We ran harmonic transition-state theory on RPBE//rev-vdW-DF2 on H2 dissociation (H2* → 2 H*) on Ir(111) with 2.5 preadsorbed Cp ligands per nm² (1.61 nm² cell) (remark: the saddle is mainly another motion than the bond's breaking) and found that its log10 of the forward rate constant in s⁻¹ (200 °C) is 7.9, its log10 of the forward rate constant in s⁻¹ (300 °C) is 8.6, its log10 of the forward rate constant in s⁻¹ (400 °C) is 9.0, its log10 of the backward rate constant in s⁻¹ (300 °C, per site at unit coverages) is 5.5 and its log10 of the reaction probability per collision from the gas (300 °C, if the layer doesn't block it) is -4.7.
When the reaction Ru(chd)(CO)3* → Ru(chd)(CO)2* + CO* on Ru(0001) precovered with 3.8 CO per nm² (1.59 nm² cell, chd: 1,3-cyclohexadiene) is calculated with harmonic transition-state theory on rev-vdW-DF2 (remark: this method missed its lab check on clean surfaces' barriers; may be too fast, as any rise to the separated fragments isn't counted), the log10 of the forward rate constant in s⁻¹ (200 °C) is 12.2, the log10 of the forward rate constant in s⁻¹ (300 °C) is 12.5, the log10 of the forward rate constant in s⁻¹ (400 °C) is 12.7 and the log10 of the reaction probability per collision from the gas (300 °C, if the layer doesn't block it) is 0.0.
When RhCl(PF3)2(a) → Rh(PF3)2(a) + Cl(a) on the Rh(111) surface with a preadsorbed oxygen density of 10.2 atoms/nm² (1.57 nm² cell) is calculated with harmonic transition-state theory on RPBE//rev-vdW-DF2 (remark: the barrier may be too high, as the path starts above the reactants' lowest state; may be too fast, as any rise to the separated fragments isn't counted), the log10 of the forward rate constant in s⁻¹ (200 °C) is 5.8, the log10 of the forward rate constant in s⁻¹ (300 °C) is 7.1, the log10 of the forward rate constant in s⁻¹ (400 °C) is 8.0 and the log10 of the reaction probability per collision from the gas (300 °C, if the layer doesn't block it) is -11.4.
We ran harmonic transition-state theory on rev-vdW-DF2 on the reaction (EtCp)* → CH3CH2CCHCHCHCH* on Co/Si-terminated CoSi2(110) (remark: this method missed its lab check on barriers) and found that its log10 of the forward rate constant in s⁻¹ (200 °C) is 4.5, its log10 of the forward rate constant in s⁻¹ (300 °C) is 5.8, its log10 of the forward rate constant in s⁻¹ (400 °C) is 6.8 and its log10 of the backward rate constant in s⁻¹ (300 °C) is 6.9.
We ran harmonic transition-state theory on RPBE//rev-vdW-DF2 on the reaction MoO2(acac)2* → MoO(acac)2* + O* on Mo(321) precovered with 5.4 Al per nm² (1.67 nm² cell, acac: acetylacetonate) (remark: may be too fast, as any rise to the separated fragments isn't counted) and found that its log10 of the forward rate constant in s⁻¹ (200 °C) is 6.2, its log10 of the forward rate constant in s⁻¹ (300 °C) is 7.7, its log10 of the forward rate constant in s⁻¹ (400 °C) is 8.7 and its log10 of the reaction probability per collision from the gas (300 °C) is 0.0.
We ran harmonic transition-state theory on RPBE//rev-vdW-DF2 on the reaction Ni(acac)2* → Ni(CH3C(O)CHC(CH2)O)(acac)* + H* on Al-terminated NiAl(100) (acac: acetylacetonate) and found that its log10 of the forward rate constant in s⁻¹ (200 °C) is 4.6, its log10 of the forward rate constant in s⁻¹ (300 °C) is 6.0, its log10 of the forward rate constant in s⁻¹ (400 °C) is 7.0, its log10 of the backward rate constant in s⁻¹ (300 °C, per site at unit coverages) is 0.8 and its log10 of the reaction probability per collision from the gas (300 °C) is 0.0.
We ran harmonic transition-state theory on optB88-vdW//rev-vdW-DF2 on *CHCOH → *CHCO + *H on the Al/Ru-terminated RuAl(110) facet (remark: the same calculation in rev-vdW-DF2 missed its lab check on barriers) and found that its log10 of the forward rate constant in s⁻¹ (200 °C) is 5.2, its log10 of the forward rate constant in s⁻¹ (300 °C) is 6.7, its log10 of the forward rate constant in s⁻¹ (400 °C) is 7.7, its log10 of the backward rate constant in s⁻¹ (300 °C, per site at unit coverages) is 2.1 and its log10 of the reaction probability per collision from the gas (300 °C) is 0.0.
When Ti(C6H6)2* → Ti(C6H6)* + C6H6* on C54-TiSi2(111) (Si-terminated) with 13.2 H/nm² preadsorbed (1.82 nm² cell) is calculated with harmonic transition-state theory on RPBE//rev-vdW-DF2 (remark: the surface itself rearranges; the layer rearranges into a lower form than its reference; the layer has a lower arrangement that the search missed; counts from the reactant's rearranged layer; the search may have missed a lower arrangement of the layer; may include a further rebuilding of the surface; DFT didn't follow the whole path; the saddle is mainly another motion than the bond's breaking; may be too fast, as any rise to the separated fragments isn't counted; the reactant is unbound in this method, so this means little), the log10 of the forward rate constant in s⁻¹ (200 °C) is -1.9, the log10 of the forward rate constant in s⁻¹ (300 °C) is 0.5 and the log10 of the forward rate constant in s⁻¹ (400 °C) is 2.1.
When the reaction Ni(dmap)* → Ni(CH3N(CH3)CH2C(CH3)O)* + H* on Al-terminated Ni2Al3(10-11) (dmap: 1-dimethylamino-2-propoxide) is calculated with harmonic transition-state theory on optB88-vdW//rev-vdW-DF2 (remark: the same calculation in rev-vdW-DF2 missed its lab check on barriers), the log10 of the forward rate constant in s⁻¹ (200 °C) is -0.3, the log10 of the forward rate constant in s⁻¹ (300 °C) is 2.1, the log10 of the forward rate constant in s⁻¹ (400 °C) is 3.8 and the log10 of the backward rate constant in s⁻¹ (300 °C, per site at unit coverages) is 4.0.
When the reaction Ru(cyclo[C(CHCH3)CHCHCHCH])* → Ru* + cyclo[C(CHCH3)CHCHCHCH]* on Ru/Si-terminated CsCl-type RuSi(110) precovered with 12.3 Si per nm² (0.97 nm² cell) is calculated with harmonic transition-state theory on optB88-vdW//rev-vdW-DF2 (remark: the same calculation in rev-vdW-DF2 missed its lab check on clean surfaces' barriers; the surface itself rearranges), the log10 of the forward rate constant in s⁻¹ (200 °C) is -1.8, the log10 of the forward rate constant in s⁻¹ (300 °C) is 1.0, the log10 of the forward rate constant in s⁻¹ (400 °C) is 3.0 and the log10 of the backward rate constant in s⁻¹ (300 °C, per site at unit coverages) is 0.5.